DFT results

non-crystalline Al₂O₃ on top of a single MoS₂ monolayer, model's 16 Mo atoms bonded to six S in the monolayer MoS2 in a stack
functional: PBEsol on HSE06+D3(BJ) geometries
remark: atoms' shifts narrowly missed their lab check; one small model of the interface
mean initial-state Mo 3d binding-energy shift (relative to the mean line inside the monolayer MoS2): 0.00 eV
lowest initial-state Mo 3d binding-energy shift (relative to the mean line inside the monolayer MoS2): -0.03 eV
highest initial-state Mo 3d binding-energy shift (relative to the mean line inside the monolayer MoS2): 0.03 eV

interstitial H near the interface of HfO2 on Si(001), 3.7 Å into the Si from interface 1, the upper (001) face of Si against HfO2, bonded to 2 Si at charge +1, bonded to 1 Si at charge -1
functional: DFT-HSE06
remark: one site in one model; shallow levels aren't counted; its depth differs with its charge
stable charge with the Fermi level at the VBM of Si: 1 e
stable charge with the Fermi level at the CBM of Si: -1 e

isolated neutral Ca–In diatomic system, lowest electronic state found, relative to the separate atoms
functional: scalar-relativistic r2SCAN
remark: not checked against measurements
interaction energy (1.2 Å apart): 70.45 eV
interaction energy (1.3 Å apart): 48.79 eV
interaction energy (1.4 Å apart): 33.88 eV
interaction energy (1.5 Å apart): 23.63 eV
interaction energy (1.6 Å apart): 16.53 eV
interaction energy (1.8 Å apart): 8.101 eV

F on O's site in amorphous In-Ga-Zn oxide (In:Ga:Zn = 2:1:1), at an O site originally bonded to Zn at 1.91 Å, Zn at 1.95 Å, In at 2.13 Å, In at 2.14 Å, Fermi level at the conduction band minimum, against ½F2 and ½O2
functional: DFT-r2SCAN
remark: a learned potential made the glass; not checked against measurements; one site in one model; may include the glass's own relaxation; in a larger cell the conduction band may take its electrons; includes a lasting rearrangement of the glass
formation energy (charge -1): 0.77 eV

borophosphosilicate glass with three B and two P to 14 Si (modelled as Si28B6P4O75), reaction B-O + H2O → B-OH + H-O of one molecule with one B-O bond, at one 1.36 Å bond picked for a low product, with the attacked B bonded to 3 O, and the leaving O to 1 B and 1 Si at an angle of 149° to the bond, at the transition state
functional: r2SCAN+rVV10
remark: the glass is a bond-switching model
imaginary wavenumber with the rest of the glass held still: 1098 cm-1
distance from the attacked B to the leaving O: 1.63 Å
distance from the attacked B to the molecule's O: 1.55 Å
distance from the molecule's O to the transferred H: 1.23 Å
distance from the leaving O to the transferred H: 1.21 Å

clean amorphous InGaZnO₄ surface, Ru atom (bonded to 10 C, and to Zn of the surface) of intact adsorbed Ru(EtCp)2, coverage 0.86 per nm²
functional: PBEsol ΔSCF on r2SCAN+rVV10 geometries
remark: its lab check passed, but had no case like this; one small patch, and a learned potential made the glass; its calibration, in a metal, may not carry over; a bond of the surface opens; less sure for a transition metal in a compound
core-level Ru 3d5/2 binding energy (from the vacuum level of the adsorbate-free surface, calibrated to one measured line): 287.01 eV

non-defect O atom near the interface of a-InGa₃Zn₂O₈ with an a-HfO₂ overlayer, 3.0 Å into the amorphous HfO2 from interface 2, total charge +1, reaction: O-H → H on another O, sought towards the channel's middle
functional: DFT-HSE06
remark: one path at one site in one model; not checked against measurements
forward barrier: 1.40 eV
reverse barrier: 1.28 eV
reaction energy (final less initial state): 0.12 eV

aluminum nitride, Si_Al–Nᵢ pair, charge 0
functional: DFT-r2SCAN
remark: such values missed their lab check
initial-state N 1s binding-energy shift from the perfect crystal (one atom 0.8 Å from the defect's centre): 0.53 eV
initial-state N 1s binding-energy shift from the perfect crystal (one atom 1.9 Å from the defect's centre): 0.18 eV
initial-state N 1s binding-energy shift from the perfect crystal (one atom 2.1 Å from the defect's centre): 0.25 eV
initial-state N 1s binding-energy shift from the perfect crystal (mean over 2 atoms 2.2 Å from the defect's centre): 0.81 eV
initial-state N 1s binding-energy shift from the perfect crystal (mean over 2 atoms 3.2 Å from the defect's centre): -0.35 eV
initial-state N 1s binding-energy shift from the perfect crystal (one atom 4.4 Å from the defect's centre): -0.33 eV

gas-phase dissociation GaPhCl2 → GaPhCl + Cl
functional: PBE0-D3(BJ)//ωB97X-D3(BJ)
remark: not checked against measurements
bond dissociation energy at 0 K: 4.36 eV

substrate-free film of 4 cation layers cut parallel to (0001) from a wurtzite-type GaN crystal (P63mc), bare, faces named by its polarization as cut
functional: r2SCAN+rVV10
remark: not checked against measurements; the film left that phase as it relaxed, and what it became depends on the search
mean bond length in cation layer 1 (counted from the polarization's positive face): 1.841 Å
mean bond length in cation layer 2 (counted from the polarization's positive face): 1.840 Å
mean bond length in cation layer 3 (counted from the polarization's positive face): 1.840 Å
mean bond length in cation layer 4 (counted from the polarization's positive face): 1.841 Å

reaction Rh(C2H4)2(Cp)* → Rh(cyclo[CCHCHCHCH])(C2H4)2* + H* on Rh(111) precovered with 5.1 O per nm², 1.57 nm² cell
functional: harmonic transition-state theory on RPBE//rev-vdW-DF2
remark: any barrier to entering the layer is left out; may be too fast, as any rise to the separated fragments isn't counted
log10 of the reaction probability per collision from the gas (300 °C, if the layer doesn't block it): -11.2

platinum [Fm-3m, cubic], unsupported (111) film with a thickness of 4.07 nm, made, 18 atomic layers, 300 K, current along [10-1]
functional: PBEsol + non-self-consistent spin-orbit coupling
remark: not checked against measurements
ballistic conductance per width (Fermi level shifted by -0.2 eV): 87.5 G₀/nm
ballistic conductance per width (Fermi level shifted by -0.1 eV): 89.5 G₀/nm
ballistic conductance per width (Fermi level shifted by +0.1 eV): 71.4 G₀/nm
ballistic conductance per width (Fermi level shifted by +0.2 eV): 64.1 G₀/nm

wurtzite GaN co-doped with Ca (4.17% of cation sites) and Si (4.17% of cation sites), stress-free, one quasi-random Ga44Ca2Si2N48 cell, single domain
functional: r2SCAN+rVV10
remark: this method missed its lab check
piezoelectric constant d33: 3.0 pm/V
piezoelectric constant d31: -1.6 pm/V
piezoelectric constant d15: -3.6 pm/V
piezoelectric constant d33,f of a clamped film (along c): 2.16 pm/V

ZrH₂F⁻ formation by electron attachment to gas-phase ZrH₂F₂ with loss of a neutral fluorine atom
functional: B2GP-PLYP-D3(BJ)//ωB97X-D3(BJ)
remark: not checked against measurements; a ground state's spin is unsure
thermochemical threshold energy at 0 K: 6.24 eV

the gas-phase ion-pair formation e⁻ + CHI3 → CHI2⁺ + I⁻ + e⁻
functional: CCSD(T)//ωB97X-D3(BJ)
remark: not checked against measurements
thermochemical threshold energy at 0 K: 6.66 eV

Si(100)-(2×1), with one H on each dimer atom, etch step (*Si)2(*SiH)CH + HCl(g) → (*Si)(*SiH)CH2 + *SiCl (HCl breaking the C-Si back bond; C in place of the reacting Si atom), 1.18 nm² cell
functional: HSE06-D3(BJ)//r2SCAN+rVV10
remark: r2SCAN+rVV10 missed its lab check on barriers
activation barrier (from the adsorbed state): 1.35 eV
transition-state energy (relative to the separated reactants): 1.08 eV
reverse barrier: 1.46 eV
overall barrier (largest rise from any state to a later one): 1.35 eV

gas-phase dissociative ionization e⁻ + SiCl3(dmae) → SiCl3 + dmae⁺ (rearranged) + 2 e⁻, dmae: 2-dimethylaminoethoxo
functional: B2GP-PLYP-D3(BJ)//ωB97X-D3(BJ)
remark: not checked against measurements
thermochemical threshold energy at 0 K: 9.87 eV

methyl-functionalized amorphous SiO₂ (model of SiOCH) with 2.8 Si-CH₃/nm² and 1.4 OH/nm², reaction OH* + Hthd → thd* + H2O (Hthd = 2,2,6,6-tetramethyl-3,5-heptanedione (enol)), 1.45 nm² cell, gas at 10 Pa
functional: transition-state theory on HSE06-D3(BJ)//r2SCAN+rVV10
remark: r2SCAN+rVV10 missed its lab check on sticking probabilities; a higher saddle may lie on the way; one patch of a glass that a learned potential made; the slab may have a lower form
log10 of the net rate per site in s⁻¹, ignoring competing reactions (150 °C): -14.7
log10 of the net rate per site in s⁻¹, ignoring competing reactions (250 °C): -12.5
log10 of the net rate per site in s⁻¹, ignoring competing reactions (350 °C): -11.0
log10 of the net rate per site in s⁻¹, ignoring competing reactions (450 °C): -9.8

B2 RuAl [Pm-3m], vacancy of Al
functional: DFT-r2SCAN
remark: not checked against measurements
relaxation volume: -4.5 Å³
change in the total moment from the defect: 5.3 μB
slope of the formation energy with tensile biaxial strain in the (001) plane: 67 meV/%
slope of the formation energy with tensile strain under uniaxial stress along [100]: 23 meV/%

equilibrium in water between reactants [B(OH)₄]⁻ + C₂H₅NO₂ and products [B(C₂H₄NO₂)(OH)₃]⁻ + H₂O, ligand, in any protonation state: glycinate
functional: ωB97M-V/SMD//B3LYP-D4 with 12 explicit outer waters plus a DLPNO-CCSD(T) correction found without them
remark: not checked against measurements, and ωB97M-V/SMD's mean absolute error on binding constants is 1.8 log units
log10 of the equilibrium constant at 25 °C: -2.0

Si–O bond-breaking reaction of the OH⁻ anion with the aluminum silicate cluster Si(OH)₃-OAl(OH)₂(H₂O) in water, 3 further explicit waters, etchant at 1 mol/L, associative path
functional: LC-ωPBE-D3(BJ)/SMD//B3LYP-D4
remark: this method missed its lab check; includes the metal's uptake of water; the metal may hold too few waters; forms with a further bridge, which can be much lower, were left out
Gibbs energy of the reactant complex relative to the separated reactants (25 °C): -69.3 kJ/mol
Gibbs energy of the first transition state relative to the separated reactants (Si-O forms and 2 H transfers, 25 °C): 40.3 kJ/mol
Gibbs energy of the intermediate relative to the separated reactants (adduct, 25 °C): -7.7 kJ/mol
Gibbs energy of the second transition state relative to the separated reactants (Si-O breaks, 25 °C): -4.1 kJ/mol
Gibbs energy of the product complex relative to the separated reactants (25 °C): -43.9 kJ/mol

gaseous MoCp(OMe)2⁺, singlet, cation of: (cyclopentadienyl)dimethoxomolybdenum
functional: ωB97X-D3(BJ)
Hirshfeld charge on the Mo atom: 0.72 e
Hirshfeld charge on the cyclopentadienyl ligand: 0.26 e
Hirshfeld charge on each methoxo ligand: 0.01 e

orthorhombic perovskite sodium tantalum oxide [Pnma, orthorhombic]
functional: DFT-PBEsol
remark: the same calculation in r2SCAN+rVV10 missed its lab check; the soft mode is very sensitive to the pseudopotentials
static dielectric constant (at 0 K): 170.0

Ni₂Al₃ [P-3m1, trigonal], N substituting for Ni in an off-center position
functional: LAK + defect scattering theory
remark: not checked against measurements
residual resistivity in the dilute limit (averaged over directions): 28.1 μΩ cm per at.%

C₂H₅ on the Co/Si-terminated (110) surface of CoSi₂
functional: r2SCAN+rVV10//rev-vdW-DF2
remark: the same calculation in rev-vdW-DF2 missed its lab check
formation energy (against CH4(g) and H2(g)): 0.85 eV

Sc-doped wurtzite GaN with Sc on 16.7% of cation sites, (0001) film at +2% biaxial strain, one quasi-random Ga40Sc8N48 cell
functional: r2SCAN+rVV10
mean Bader charge of Ga: 1.65 e
mean Bader charge of Sc: 1.91 e
mean Bader charge of N: -1.69 e

Ruddlesden-Popper Sr2ZrO4, (001) film at 0% biaxial strain, space group P42/ncm
functional: r2SCAN+rVV10
remark: not checked against measurements
strain energy relative to the stress-free cell: -0.1 meV per formula unit
mean in-plane stress (positive if tensile): 0.0 GPa

bare Ru(0001), C atom (in CH3O2S; bonded to 3 H and S) of reacted MeSO3H (split into CH3O2S (on Ru) and OH (on Ru)), coverage 0.99 per nm²
functional: RPBE ΔSCF on r2SCAN+rVV10 geometries
remark: its lab check passed, but had no case like this; other products may be lower
core-level C 1s binding energy (from the Fermi level, calibrated to one measured line): 285.20 eV

amorphous In-Ga-Zn oxide (In:Ga:Zn = 1:4:1), O atom (bonded to 1 In and 2 Ga; 3.18 Å from the defect) at an O vacancy (charge 0; the missing O was bonded to 3 Ga; nearest metals Ga at 1.6 Å, Ga at 1.7 Å, Ga at 2.4 Å, Ga at 2.8 Å and Ga at 3.2 Å)
functional: HSE06 on r2SCAN geometries
remark: such values missed their lab check; a learned potential made the glass
quadrupole coupling C_Q of ¹⁷O: 5.63 MHz

gas-phase dissociation SbMe2(NHMe) → SbMe(NHMe) + CH3
functional: PBE0-D3(BJ)//ωB97X-D3(BJ)
remark: not checked against measurements
bond dissociation energy at 0 K: 2.38 eV

an isolated pair of neutral C and Zn atoms, lowest electronic state found, relative to the separate atoms
functional: scalar-relativistic CCSD(T)
remark: not checked against measurements
interaction energy (0.4 Å apart): 735.7 eV
interaction energy (0.45 Å apart): 529.4 eV
interaction energy (0.5 Å apart): 377.8 eV
interaction energy (0.6 Å apart): 200.9 eV
interaction energy (0.7 Å apart): 114.6 eV
interaction energy (0.8 Å apart): 69.38 eV

P42/nmc-phase Hf₀.₅Zr₀.₅O₂ whose cation sites are 3.12% Be and whose O sites are 1.56% vacant, the vacancies compensating the dopant, clamped to the polar phase's (111) plane at +2% biaxial strain, in its own lowest orientation, one quasi-random Zr16Hf15BeO63 cell
functional: DFT (LDA)
remark: not checked against measurements; the tetragonal cell is distorted, and is tetragonal only on average
shortest edge of the pseudocubic cell: 5.032 Å
middle edge of the pseudocubic cell: 5.082 Å
longest edge of the pseudocubic cell: 5.133 Å